First-principles data

Compound; Space group; System; Method; Remark; Result
Ca2Sc2Sb2P; I4/mmm; point defect v_{Ca}^{×}, cell size N_atoms = 35; r2SCAN; -; max. displacement of host atoms 0.218 angstrom
SbSeCl; -; point defect Br_{Cl} in a sheet, 1 out of 12; PBEsol; doubtful; ionization potential (IP) 5.8 eV
rhodium silver fluoride (RhAg2F8); C2/m; (100) facet, d_slab = 14.5 Å; PBEsol; -; "mean nearest-neighbor separation 1.990 angstrom; film thickness measured between the outermost atomic centers 12.79 angstrom; closest atom–atom distance 1.835 angstrom"
scandium tin antimonide (Sc10Sn3Sb3); P31m; point defect Al_{Sb}, 1 out of 9; rev-vdW-DF2; -; density of states within about 0.4 eV of the Fermi energy 0.841 states/eV per atom
cesium gold germanide (Cs3AuGe4); Pmmn; (100) facet, d_slab = 7.1 Å; HISS; -; calculated energy gap 1.2 eV
Ti2AlC MAX phase; P6_3/mmc; point defect Ir_{Al}, x_Ir = 25%; PBEsol+DMFT; -; "largest persistent d-electron local moment in the paramagnet 0.082 μ_B; largest unscreened (instantaneous) d-shell local moment 1.555 μ_B"
intermetallic MoWRh6Al4; I4/mmm; -; optPBE-vdW; -; ΔHf -0.7 eV per atom
intermetallic Ir2CoPt(11-20) slab; R3m; d_slab = 6.7 Å; r2SCAN; doubtful; electron work function 4.7 eV
CdHg4S5; Cm; (010) surface, 8.3 Å film; PBEsol; -; calculated energy gap 0.9 eV
KGeVCl6(11-20) slab; P312; d_slab = 6.5 Å; PBEsol; -; net magnetic moment μ 0.2 Bohr magnetons per atom
Mg2PN3; Cmc2_1; point defect Au_{P}, x_Au = 25%; PBEsol; -; "total spin magnetic moment of the cell 1.999 μ_B; largest local magnetic moment (spin contribution) 0.469 μ_B"
intermetallic TiNiAl2(11-20) slab; P3m1; d_slab = 7.0 Å; HSE06; -; density of states within about 0.2 eV of the Fermi energy 0.476 states/eV per atom
intermetallic TaW2; P2_1/m; -; r2SCAN; -; volume 16 Å³ per atom
BaTeSe2; P4mm; point defect Rb_{Ba}, 1 out of 8; r2SCAN; -; "length of lattice vector a 5.403 angstrom; lattice constant c 4.370 angstrom; avg. dopant–NN distance (8 neighbors) 3.560 angstrom; relative variation of the volume per atom 0.068 %"
Ti5Al2N3; R-3m; Hf substituting for Ti (site 2 of 3), 1 in 20; r2SCAN; -; density of states within about 0.4 eV of the Fermi energy 0.434 states/eV per atom
potassium phosphide (K2P3); Fddd; point defect Sr_{K} (8-fold site), 1 out of 16; r2SCAN; doubtful; "total spin magnetic moment of the cell 0.331 μ_B; largest local magnetic moment (spin contribution) 0.019 μ_B"
calcium platinum bismuth phosphide (CaPt7Bi2P2); I4/mmm; point defect v_{P}^{×}, cell size N_atoms = 24; HSEsol; -; density of states within about 0.4 eV of the Fermi energy 0.327 states/eV per atom
YRh2Bi2; Pmmn; -; r2SCAN; -; calculated energy gap 0.0 eV
ScRhZn4; F-43m; Ti substituting for Sc, 1 in 4; mBEEF; -; "total spin magnetic moment of the cell 1 μ_B; largest local magnetic moment (spin contribution) 1.065 μ_B"
intermetallic La2RuIr3; P6_3/mmc; point defect In_{Ir}, x_In = 16.7%; vdW-DF2; -; density of states within about 0.4 eV of the Fermi energy 0.800 states/eV per atom
thorium thallium gold telluride (ThTl2Au2Te4); C2/m; point defect Cd_{Tl}, 1 out of 8; HSE06; doubtful: it includes the strain energy of another functional's geometry; substitution energy E_sub 1.1 eV
InSnSe3; P-1; (001) surface, 21.6 Å film; r2SCAN; -; electron work function 5.3 eV
cadmium mercury zinc telluride (CdHgZn3Te5); Cm; -; PET-OMAD-S (machine-learned potential); -; lowest zone-center optical phonon frequency (negative if imaginary) 25.40 1/cm
intermetallic WCu4Al3; P4/mmm; -; HSEsol; -; density of states within about 0.2 eV of the Fermi energy 0.147 states/eV per atom
intermetallic MgCu2Zn4; R-3m; -; MACE-MPA-0 (machine-learned potential); -; volume 15 Å³ per atom
trigonal Li2ZrF6(10-11) slab; -; d_slab = 12.6 Å; HISS; doubtful: it includes the strain energy of another functional's geometry; surface energy 0.4 J m-2
Sn3Ge2Si7; Cm; point defect C_{Ge} (next to 4 Si), 1 out of 6; HSE06; doubtful: the average over energy may be far from the value at the Fermi level itself, and can even change the other way; density of states within about 0.4 eV of the Fermi energy 0.069 states/eV per atom
ZnCd7SeTe7; Pmm2; -; r2SCAN; doubtful; "extinction coefficient at 589 nm 0.239; extinction coefficient at 193 nm 2.254"
intermetallic Sc3Hf9Al23Ga; Cm; -; r2SCAN; -; density of states within about 0.4 eV of the Fermi energy 0.331 states/eV per atom
cadmium zinc sulfide (CdZn6S7); C2; point defect v_{S}^{×} (site 1 of 4), cell size N_atoms = 28; DD-RSH-CAM; -; "calculated widest DOS gap near the Fermi level EF 3.350 eV; calculated energy gap between occupied and unoccupied states 3.350 eV"
intermetallic FeCo2Ni4; Cm; -; LDA (VWN); -; "density of states within about 0.4 eV of the Fermi energy 1.256 states/eV per atom; spin polarization near the Fermi level -54.06 %; largest local magnetic moment (spin contribution) 2.343 μ_B"
intermetallic Ni3Ag3Sn2(11-20) slab; R-3m; d_slab = 10.9 Å; PBEsol; -; density of states within about 0.2 eV of the Fermi energy 0.546 states/eV per atom